DFT results

Pd3Be (Cmcm), r2SCAN structure, axes a < c < b
functional: r2SCAN with spin–orbit coupling
specific Sharvin conductance, (111) plane: 0.685 ×10¹⁵ S/m²

gas-phase ion-pair formation e⁻ + Zn(NEtMe)2 → Zn(NEtMe)⁻ + NEtMe⁺ (rearranged) + e⁻
functional: ωB97M-V//ωB97X-D3(BJ)
remark: not checked against measurements
thermodynamic threshold (T = 0 K): 6.86 eV

gas-phase EI fragmentation AlCl(AsH3) + e⁻ → [Al(AsH3)]⁺ + Cl + 2e⁻
functional: r2SCAN-D4//ωB97X-D3(BJ)
remark: not checked against measurements
thermodynamic threshold (T = 0 K): 10.57 eV

hexagonal niobium diboride, single-crystalline, (10-10) top surface, I ∥ [-12-10], specularity parameter p = 0 at all surfaces
functional: r2SCAN + a Boltzmann size-effect model
remark: not checked against measurements; its bulk resistivity comes from a calculation that missed its lab check
ρ(295 K) of a square wire, w = h = 5 nm: 21.8 micro-ohm cm
ρ(295 K) of a square wire, w = h = 10 nm: 15.7 micro-ohm cm
ρ(295 K) of a square wire, w = h = 20 nm: 12.6 micro-ohm cm

ZnNi2Ge (Fm-3m)
functional: RPBE
remark: not checked against measurements
product of bulk resistivity and electron mean free path, ρ₀λ, for constant mean free path: 7.46 ×10⁻¹⁶ Ω m²

amorphous In2O3, O atom (bonded to 3 In at 2.07 to 2.13 Å), defect-free, quenched sample 1
functional: r2SCAN with semicore states
remark: such values missed their lab check; a learned potential made the glass
¹⁷O quadrupole coupling constant (C_Q): 3.88 MHz

rocksalt MgO with 8 Mg replaced by Ca in a supercell of 16 formula units, single-domain crystal at 0 K modeled by one zero-stress SQS, strain held fixed, space group P1, pseudocubic lattice constants a ≤ b ≤ c
functional: r2SCAN+rVV10 with PBEsol's Born charges and ε∞
remark: not checked against measurements; r2SCAN+rVV10 misses the rise in permittivity seen in real (Be,Mg)O films
a-axis relative permittivity between −1 and +1 MV/cm: 31.3
induced polarization along the a axis at 1 MV/cm for the stiffer field polarity: 2.23 μC/cm2
volumetric energy density on charging to 1 MV cm⁻¹ in the dielectrically stiffer sense along a: 1.02 J/cm³
induced polarization P_ind (1 MV/cm, E ∥ a, softer sense): 3.13 μC/cm2
ESD at 1 MV/cm along a (softer bias polarity): 1.53 J/cm³

Fe2P-type dinickel phosphide, r2SCAN-optimized geometry
functional: HSE06 + Boltzmann transport with a constant mean free path
remark: the same calculation in r2SCAN missed its lab check
Hall carrier concentration nH at 295 K (from the magnitude of the mean RH): 3.92 ×10²² cm⁻³
Hall mobility at 295 K divided by the mean free path in nm: 1.14 cm²/(V s)

3-hexyne adsorbed on amorphous HfO2 with 6.7 OH per nm², coverage 0.84 per nm², intact
functional: HSE06-D3//r2SCAN+rVV10
remark: not checked against measurements; one small patch, and a learned potential made the glass
adsorbate binding energy Eb (more negative = stronger binding): -1.10 eV

amorphous In-Ga oxide (In:Ga = 1:1), O atom (bonded to 3 In and 1 Ga; 3.98 Å from the defect) at interstitial H (charge -1; as H on metal; nearest metals In at 1.7 Å, In at 2.0 Å, Ga at 3.2 Å, Ga at 3.5 Å and In at 3.5 Å)
functional: r²SCAN
remark: such values missed their lab check; a learned potential made the glass; usually not the lowest form at this charge; includes a lasting rearrangement of the glass
¹⁷O quadrupole coupling constant (C_Q): -1.74 MHz
asymmetry ηQ of the quadrupole coupling tensor: 0.66

amorphous multicomponent oxide with In, Ga and Zn cations in a mole ratio of 2:2:1, O atom (bonded to 1 In, 2 Ga and 1 Zn; 3.35 Å from the defect) at interstitial H (charge +1; as a hydroxyl; nearest metals In at 2.6 Å, Ga at 2.6 Å, In at 2.7 Å, Ga at 2.7 Å and Ga at 3.0 Å)
functional: HSE06 on r2SCAN geometries
remark: such values missed their lab check; a learned potential made the glass
¹⁷O quadrupole coupling constant (C_Q): 4.06 MHz

Ir (Fm-3m), H-O pair (interstitial H and O off-centre on a vacant Ir site), 108-site supercell, 2.13 Å apart, sharing no host neighbours, H beside 2 Ir, O beside 3 Ir
functional: r²SCAN
change in relaxation volume upon pair formation: -0.5 Å^3
greatest distance moved by a host atom: 0.13 Å
Bader charge on H: 0.02 e
nearest H–Ir separation: 1.80 Å
Bader charge on O: -0.80 e
nearest O–Ir separation: 1.99 Å

reaction SiH2Br* → SiH2* + Br* on Si-terminated ZrSi2(021) (axes c < a < b)
functional: r2SCAN+rVV10//rev-vdW-DF2
remark: not checked against measurements
reaction energy with each species adsorbed separately: -0.80 eV

amorphous multicomponent oxide with In, Ga and Zn cations in a mole ratio of 1:2:1, O atom (bonded to 1 In and 3 Zn at 1.94 to 2.15 Å), pristine, quenched model 3
functional: r2SCAN with semicore states
remark: such values missed their lab check; a learned potential made the glass
¹⁷O quadrupole coupling constant (C_Q): -1.57 MHz

Hf(NMe2)4 adsorbed on amorphous InGaZnO4 with 6.9 OH per nm², non-dissociative adsorption, θ = 0.86 nm⁻²
functional: r2SCAN+rVV10
remark: one small patch, and a learned potential made the glass; the surface is metastable, as it has a lower form
surface distortion energy: 1.38 eV
adsorbate deformation energy: 1.34 eV
interaction energy of the deformed adsorbate and surface: -5.40 eV
dispersion component of the adsorption energy from the nonlocal correlation functional: -0.98 eV

borosilicate glass (Si30B8O72 model, Si:B = 15:4), one H2 molecule, most favorable site in one cell, center to nearest glass atom 3.18 Å before insertion, shortest contact after insertion 2.86 Å for H–O, no thermal motion
functional: r2SCAN+rVV10
remark: the glass is a bond-switching model
atoms-in-molecules (AIM) net molecular charge: 0.01 e
internuclear distance of the molecule's bond: 0.747 Å
largest shift in position of a host atom: 0.02 Å
distortion energy of the glass matrix: 0.00 eV